Calculations on the (11-20) surface of KCaSbI6 [P312] (3.9 Å film) with HSE06 yield a calculated band gap of 2.50 eV.
Calculations on the (100) surface of B19 MoRh [Pmma] (6.6 Å film) with PET-OMat-S (machine-learned potential) yield a surface energy of 2.31 J/m2.
Calculations on the neutral point defect V_Ta in TaNb4Ga3 [#15] (supercell size: 32 atoms, reference: pure elements) with r2SCAN yield a formation energy of 2.48 eV.
Calculations on a neutral Ta vacancy in TaGe2 [P3212] (27-atom cell, Ge-rich) with AM05 (remark: doubtful: it includes the strain energy of another functional's geometry) yield a formation energy of 1.47 eV.
Calculations on orthorhombic SrCuO2 with r²SCAN+D3(BJ)-ATM yield a density of states within about 0.4 eV of the Fermi level of 0.176 states/eV per atom.
Calculations on the (100) surface of CeNi2P2 [I4/mmm] (7.8 Å film) with PET-OMat-S (machine-learned potential) yield a surface energy of 1.28 J/m2.
Calculations on SrCaTe4 [#125] with PBEsol+D3 (remark: doubtful: it includes the strain energy of another functional's geometry) yield a formation energy of -1.13 eV/atom.
Calculations on a (100)-oriented slab of Y2HfGa2 (~14 Å thick, indexed on the ordered crystal's axes) with optB88-vdW yield a work function of 3.38 eV.
Measurements on bulk Ta (Im-3m) find a band gap of 0 eV (a metal, no gap). With HSE06, we obtain for a (311)-oriented surface of tantalum metal (Ta) [#229] (4.5 Å thick layer) a calculated band gap of 0.00 eV.
Calculations on the neutral point defect Ba_i in K2BaThS4 [#10] (32-atom supercell) with r²SCAN+rVV10 (remark: doubtful: the moment doesn't fit the electron count, so bands are partly filled on this k-mesh) yield a net spin moment of the cell of 1.203 μB and a largest spin moment on one atom of 0.185 μB.
Calculations on the CuGe(10-10) surface [#194] (13.1 Å thick layer) with HSE06 (remark: doubtful: it includes the strain energy of another functional's geometry) yield a surface energy of 0.94 J/m2.
Calculations on a 2D sheet of Sb3AsS6 with r2SCAN (remark: doubtful) yield an electron affinity of 4.37 eV.
Calculations on the RbErO2(11-20) surface [#166] (5.2 Å thick layer) with PBEsol yield an ionization energy of 2.60 eV.
Calculations on a neutral vanadium-on-Ir antisite defect (next to 10 Ir and 2 V) in VIr7 [#225] (32-atom supercell) with r2SCAN yield a mean outward shift of the defect site's first shell of neighbours of -0.017 Å and a largest shift of a host atom of 0.039 Å.
Calculations on CsVN2 [#141] with HSE06 yield a calculated band gap of 1.27 eV.
Calculations on the (10-10) surface of CaPd4Ga2Al [R-3m] (3.7 Å film) with HSE06 yield a calculated band gap of 0.00 eV.